Calculated properties

Compound & Symmetry & Case & Theory & Remark & Result \\
\hline
Cr-Au compound CrAu$_{5}$ & C2/m, monoclinic & - & r2SCAN & - & formation energy per atom -0.1 eV atom⁻¹ \\
Ga7P2As3Sb2 & Cm & at 0.5 GPa & PBEsol & doubtful: the gap is so narrow that the bands may be crossed or inverted & computed band gap E$_{g}$ 0.1 eV \\
BaPtSi$_{3}$ (barium platinum silicide) & I4mm, tetragonal & -4.5% biaxial strain parallel to (001) & HSE06 & - & electronic DOS in a window of about ±0.2 eV centered on the Fermi energy 0.254 states/eV per atom; E(ε) − E(0) 52.92 meV atom⁻¹; mean in-plane stress (negative in compression) -10.40 GPa \\
SiP4Se7 & P-3m1 & - & rVV10 & - & formation energy per atom 0.1 eV atom⁻¹ \\
MoCo2Pt & I4/mmm & at 10 GPa & EAM (force field) & doubtful & mean atomic volume 12 Å3/atom \\
ClGaS & Amm2, orthorhombic & - & HSE06+D3 & - & computed min. direct gap 4.272 eV; hole effective mass (harmonic mean over directions) 1.888 m_0 \\
CaReF$_{6}$ (calcium rhenium fluoride) & R-3, rhombohedral & uniaxial [0001] strain of -1.6% & HSE06 & - & largest single-site spin moment (m$_{max}$) 2.697 μ_B; median photon energy hν for optical transitions 13.59 eV \\
WNbS$_{4}$ (tungsten niobium sulfide) & P-6m2, hexagonal & - & LDA & - & formation energy per atom -1.1 eV atom⁻¹ \\
ordered SnS$_{0.5}$Se$_{1.5}$ & C2/m, monoclinic & ordering with C2/m symmetry, 46% of pairs unlike & r²SCAN+D3(BJ)-ATM & - & formation energy per atom -0.4 eV atom⁻¹ \\
AgCr$_{4}$MnSe$_{8}$ (silver chromium manganese selenide) & F-43m, cubic & -1.6% biaxial strain parallel to (001) & v2-sregTM & - & electronic DOS in a window of about ±0.4 eV centered on the Fermi energy 0.246 states/eV per atom; spin polarisation in the vicinity of the Fermi level 86.49 %; largest single-site spin moment (m$_{max}$) 4.075 μ_B \\
C$_{8}$H$_{10}$ClNO & P-1, triclinic & - & r²SCAN+D3(BJ) & - & formation energy per atom -0.3 eV atom⁻¹ \\
Pt$_{4}$In$_{3}$Ge (platinum indium germanide) & I4/mmm, tetragonal & - & rev-vdW-DF2 & - & electronic DOS in a window of about ±0.2 eV centered on the Fermi energy 0.382 states/eV per atom \\